First-principles data

reaction Ru(acac)2(CO)2* + H* → Ru(acac)(CO)2* + Hacac* on Al-terminated RuAl(100) precovered with 11.2 H per nm², 1.61 nm² cell, Hacac: acetylacetone (enol), acac: acetylacetonate by harmonic transition-state theory on optB88-vdW//rev-vdW-DF2 (remark: the same calculation in rev-vdW-DF2 missed its lab check on clean surfaces' barriers; the barrier may be too low, as DFT didn't follow the whole path; DFT didn't follow the whole path; may be too fast, as any rise to the separated fragments isn't counted) → log10 of the forward rate constant in site⁻¹ s⁻¹ at 200 °C and unit coverages -11.3, log10 of the forward rate constant in site⁻¹ s⁻¹ at 300 °C and unit coverages -7.0, log10 of the forward rate constant in site⁻¹ s⁻¹ at 400 °C and unit coverages -3.9
the reaction Co(acac)3* → Co(acac)2* + acac* on Co/Si-terminated CoSi(100) precovered with 5.1 Cl per nm², 1.56 nm² cell, acac: acetylacetonate by harmonic transition-state theory on r2SCAN+rVV10//rev-vdW-DF2 (remark: the same calculation in rev-vdW-DF2 missed its lab check on clean surfaces' barriers; the energy of spin polarization is rev-vdW-DF2's; only an estimate, as no saddle converged; the slab's lower magnetic state isn't used; may be too fast, as any rise to the separated fragments isn't counted) → base-10 logarithm of the forward reaction rate constant in s⁻¹ at 200 °C -5.5, base-10 logarithm of the forward reaction rate constant in s⁻¹ at 300 °C -2.8, base-10 logarithm of the forward reaction rate constant in s⁻¹ at 400 °C -0.9, log10 of the reactive sticking coefficient at 300 °C, neglecting site blocking by the layer -15.8
CH2C(O)CHCC(ads) → CH2CCHCC(ads) + O(ads) on Al-terminated NiAl(100) by harmonic transition-state theory on r2SCAN+rVV10//rev-vdW-DF2 (remark: the same calculation in rev-vdW-DF2 missed its lab check on barriers; no saddle was found on the path) → base-10 logarithm of the forward reaction rate constant in s⁻¹ at 200 °C 3.5, base-10 logarithm of the forward reaction rate constant in s⁻¹ at 300 °C 5.3, base-10 logarithm of the forward reaction rate constant in s⁻¹ at 400 °C 6.6, 300 °C reverse rate constant per site at unit coverages, log10(k/s⁻¹) 3.3
surface reaction HCOOH_ads → CHOH_ads + O_ads on Mo(321) with 2.7 × 10¹⁴ cm⁻² of preadsorbed CH2CHCH2, 1.11 nm² cell by harmonic transition-state theory on optB88-vdW//rev-vdW-DF2 (remark: the same calculation in rev-vdW-DF2 missed its lab check on clean surfaces' barriers) → base-10 logarithm of the forward reaction rate constant in s⁻¹ at 200 °C 11.3, base-10 logarithm of the forward reaction rate constant in s⁻¹ at 300 °C 11.6, base-10 logarithm of the forward reaction rate constant in s⁻¹ at 400 °C 11.8, 300 °C reverse rate constant per site at unit coverages, log10(k/s⁻¹) 2.5
cyclo[CH2CH2CH2CH2CH2]* dissociating to cyclo[CH2CH2CH2CH2CH]* + H* on the θ-phase CuAl2(101) surface with Al/Cu termination by harmonic transition-state theory on rev-vdW-DF2 (remark: this method missed its lab check on barriers) → base-10 logarithm of the forward reaction rate constant in s⁻¹ at 200 °C -2.5, base-10 logarithm of the forward reaction rate constant in s⁻¹ at 300 °C 0.0, base-10 logarithm of the forward reaction rate constant in s⁻¹ at 400 °C 1.8, 300 °C reverse rate constant per site at unit coverages, log10(k/s⁻¹) 1.7, log10 of the reactive uptake coefficient per gas-surface collision at T = 300 °C -12.5
MoO2Br2* + H* → MoO2Br* + HBr* reaction on the tetragonal polymorph of MoSi2, (110) surface, Mo/Si-terminated by harmonic transition-state theory on rev-vdW-DF2 (remark: this method missed its lab check on barriers; the saddle is mainly another motion than the bond's breaking) → log10 of the forward rate constant in site⁻¹ s⁻¹ at 200 °C and unit coverages -1.6, log10 of the forward rate constant in site⁻¹ s⁻¹ at 300 °C and unit coverages 1.2, log10 of the forward rate constant in site⁻¹ s⁻¹ at 400 °C and unit coverages 3.2, 300 °C reverse rate constant per site at unit coverages, log10(k/s⁻¹) 11.6
aluminum-assisted abstraction RuOF4* + Al* → RuOF3* + AlF* on Ru(0001) precovered with 13.8 Al per nm², 1.02 nm² cell by harmonic transition-state theory on optB88-vdW//rev-vdW-DF2 (remark: the same calculation in rev-vdW-DF2 missed its lab check on clean surfaces' barriers; an adsorbed state may be short-lived; it may split as it lands; the surface itself rearranges; the barrier may be too high, as the path starts above the reactants' lowest state; the barrier may be too low, as DFT didn't follow the whole path; may be too fast, as any rise to the separated fragments isn't counted) → log10 of the forward rate constant in site⁻¹ s⁻¹ at 200 °C and unit coverages 0.7, log10 of the forward rate constant in site⁻¹ s⁻¹ at 300 °C and unit coverages 3.0, log10 of the forward rate constant in site⁻¹ s⁻¹ at 400 °C and unit coverages 4.5
elementary step Ir(CH2CHCH)(CO)3* + * → Ir(CO)3* + CH2CHCH* on Ir(211) by harmonic transition-state theory on RPBE//rev-vdW-DF2 → base-10 logarithm of the forward reaction rate constant in s⁻¹ at 200 °C 10.6, base-10 logarithm of the forward reaction rate constant in s⁻¹ at 300 °C 11.0, base-10 logarithm of the forward reaction rate constant in s⁻¹ at 400 °C 11.2, 300 °C reverse rate constant per site at unit coverages, log10(k/s⁻¹) -4.1
dissociation of adsorbed C2H2 to adsorbed CHC and H on Sc/Si-terminated ScSi(010) (unit cell with c < a < b) by harmonic transition-state theory on RPBE//rev-vdW-DF2 → base-10 logarithm of the forward reaction rate constant in s⁻¹ at 200 °C 5.4, base-10 logarithm of the forward reaction rate constant in s⁻¹ at 300 °C 6.9, base-10 logarithm of the forward reaction rate constant in s⁻¹ at 400 °C 8.0, 300 °C reverse rate constant per site at unit coverages, log10(k/s⁻¹) 5.5, log10 of the reactive uptake coefficient per gas-surface collision at T = 300 °C 0.0
the reaction Ni(CH3N(CH3)CH2CHN(CH3)CH3)Cl2* → NiCl2* + CH3N(CH3)CH2CHN(CH3)CH3* on Ni/Si-terminated NiSi(010) (axes b < a < c) by harmonic transition-state theory on optB88-vdW//rev-vdW-DF2 (remark: the same calculation in rev-vdW-DF2 missed its lab check on barriers; further bonds break past the saddle) → base-10 logarithm of the forward reaction rate constant in s⁻¹ at 200 °C 11.8, base-10 logarithm of the forward reaction rate constant in s⁻¹ at 300 °C 12.0, base-10 logarithm of the forward reaction rate constant in s⁻¹ at 400 °C 12.2, 300 °C reverse rate constant per site at unit coverages, log10(k/s⁻¹) 4.9
the reaction CH3CH(CH3)OH* → CH3C(CH3)OH* + H* on Rh(111) precovered with 3.0 PF3 per nm², 1.01 nm² cell by harmonic transition-state theory on RPBE//rev-vdW-DF2 (remark: may be too fast, as any rise to the separated fragments isn't counted) → base-10 logarithm of the forward reaction rate constant in s⁻¹ at 200 °C 1.3, base-10 logarithm of the forward reaction rate constant in s⁻¹ at 300 °C 3.2, base-10 logarithm of the forward reaction rate constant in s⁻¹ at 400 °C 4.7
Al(acac)I2* → AlI2* + acac* (acac = acetylacetonate) over the Al termination of Ni2Al3(10-11), acac: acetylacetonate by harmonic transition-state theory on r2SCAN+rVV10//rev-vdW-DF2 (remark: the same calculation in rev-vdW-DF2 missed its lab check on barriers; DFT didn't follow the whole path) → base-10 logarithm of the forward reaction rate constant in s⁻¹ at 200 °C 4.3, base-10 logarithm of the forward reaction rate constant in s⁻¹ at 300 °C 5.9, base-10 logarithm of the forward reaction rate constant in s⁻¹ at 400 °C 7.0, 300 °C reverse rate constant per site at unit coverages, log10(k/s⁻¹) 7.6, log10 of the reactive uptake coefficient per gas-surface collision at T = 300 °C 0.0
the reaction SiHI3* → SiHI2* + I* on Si-terminated HfSi(210) (axes b < c < a) by harmonic transition-state theory on r2SCAN+rVV10//rev-vdW-DF2 (remark: the same calculation in rev-vdW-DF2 missed its lab check on barriers; an adsorbate has partly split; it probably has a faster way to split; further bonds break past the saddle) → base-10 logarithm of the forward reaction rate constant in s⁻¹ at 200 °C 11.8, base-10 logarithm of the forward reaction rate constant in s⁻¹ at 300 °C 11.9, base-10 logarithm of the forward reaction rate constant in s⁻¹ at 400 °C 12.0, 300 °C reverse rate constant per site at unit coverages, log10(k/s⁻¹) 3.9
the reaction Sc(Me-amd)3* → Sc(Me-amd)2* + Me-amd* on Al/Sc-terminated Al3Sc(111) precovered with 2.5 CH3CH(CH2)CH3 per nm², 2.03 nm² cell, Me-amd: N,N'-dimethylacetamidinate by harmonic transition-state theory on r2SCAN+rVV10//rev-vdW-DF2 (remark: the same calculation in rev-vdW-DF2 missed its lab check on clean surfaces' barriers; may be too fast, as any rise to the separated fragments isn't counted) → base-10 logarithm of the forward reaction rate constant in s⁻¹ at 200 °C 0.0, base-10 logarithm of the forward reaction rate constant in s⁻¹ at 300 °C 2.3, base-10 logarithm of the forward reaction rate constant in s⁻¹ at 400 °C 4.0, log10 of the reactive sticking coefficient at 300 °C, neglecting site blocking by the layer -4.8
the reaction OCFO* → CFO* + O* on Cu(111) by harmonic transition-state theory on RPBE//rev-vdW-DF2 → base-10 logarithm of the forward reaction rate constant in s⁻¹ at 200 °C -10.5, base-10 logarithm of the forward reaction rate constant in s⁻¹ at 300 °C -6.5, base-10 logarithm of the forward reaction rate constant in s⁻¹ at 400 °C -3.7, 300 °C reverse rate constant per site at unit coverages, log10(k/s⁻¹) 6.1
CCCC(CF2)O* → CCCC(CF)O* + F* on Al/Cu-terminated η2-CuAl(001) (axes b < c < a) by harmonic transition-state theory on r2SCAN+rVV10//rev-vdW-DF2 (remark: the same calculation in rev-vdW-DF2 missed its lab check on barriers; the saddle has no imaginary mode on a rigid slab; the saddle is mainly another motion than the bond's breaking) → base-10 logarithm of the forward reaction rate constant in s⁻¹ at 200 °C 8.7, base-10 logarithm of the forward reaction rate constant in s⁻¹ at 300 °C 9.4, base-10 logarithm of the forward reaction rate constant in s⁻¹ at 400 °C 9.8